Calculated properties

W2Ir3Zn (space group P4/mmm), V(Ir)⁰ (next to 4 Ir, 4 W and 4 Zn), 24-atom supercell | DFT-PBEsol | average DOS within approximately ±0.4 eV of the Fermi level: 0.513 states/eV per atom
ordered Mg0.25Zn0.75Pd (space group P4/mmm), Pd(Mg)⁰, 32-atom supercell | vdW-DF2 | average DOS within approximately ±0.4 eV of the Fermi level: 0.248 states/eV per atom
mitrofanovite Pt3Te4 | optB88-vdW | average DOS within approximately ±0.4 eV of the Fermi level: 0.343 states/eV per atom
HfCoNiSi3 (space group R3m) | DFT-PBEsol | average DOS within approximately ±0.4 eV of the Fermi level: 0.393 states/eV per atom
CoNi2Sb (space group P4/mmm), Si substituting for Sb, 1 in 8 | DFT-HSE06 | average DOS within approximately ±0.4 eV of the Fermi level: 0.454 states/eV per atom
SnGe14C (space group P3m1), V(Sn)⁰, 64-atom supercell | DFT-HSE06 | average DOS within approximately ±0.4 eV of the Fermi level: 0.139 states/eV per atom
NbVN2 (space group P-6m2), B(N) (next to 6 V), 1 out of 24 | TM | average DOS within approximately ±0.4 eV of the Fermi level: 0.371 states/eV per atom
IrAl3 (space group Pnma) | rMS-RPBEl | average DOS within approximately ±0.4 eV of the Fermi level: 0.259 states/eV per atom
barium bismuth oxide (space group P-1), Se(Bi) (site 2 of 2), 1 out of 6 | HSE03 (remark: doubtful: the cell isn't fully relaxed) | average DOS within approximately ±0.4 eV of the Fermi level: 0.063 states/eV per atom
ZrTa2Ir9 (space group P4/mmm), Ir(Ta)⁰, 24-atom supercell | OFR2 | average DOS within approximately ±0.4 eV of the Fermi level: 0.642 states/eV per atom
MoFe4 (space group I4/m), neutral Fe-on-Mo antisite, 25-atom cell | DFT-PBEsol | average DOS within approximately ±0.4 eV of the Fermi level: 0.777 states/eV per atom | spin polarization near the Fermi level: 8.25 % | net spin magnetisation per cell: 43.93 Bohr magnetons | highest spin moment of any atom: 2.272 Bohr magnetons
Nb3WS8 (space group Cm), B(i)⁰, 36-atom supercell | HISS+SOC | average DOS within approximately ±0.4 eV of the Fermi level: 0.306 states/eV per atom
Ta3W3C2N4 (space group P3m1), Cl substituting for N (site 3 of 4), 1 in 16 | DFT-PBEsol | average DOS within approximately ±0.4 eV of the Fermi level: 0.236 states/eV per atom
Hf2ZrNbS8 (space group P3m1) | vdW-DF2 | average DOS within approximately ±0.4 eV of the Fermi level: 0.234 states/eV per atom
SnGeS2SeTe (space group P1) | r2SCAN+D3(BJ) | average DOS within approximately ±0.4 eV of the Fermi level: 0.135 states/eV per atom | energy of mixing ΔE_mix (reference states: Ge2S2SeTe and Sn2S2SeTe, both in space group Pm): 22.45 meV/atom
Ti6IrGe2 (space group P-62m) | HSEsol | average DOS within approximately ±0.4 eV of the Fermi level: 0.717 states/eV per atom